DFT results

ZnCd2Se3 in I212121
functional: HISS
remark: doubtful: it includes the strain energy of another functional's geometry
energy of mixing from ZnSe and CdSe in the P6222 structure: 12.24 meV/atom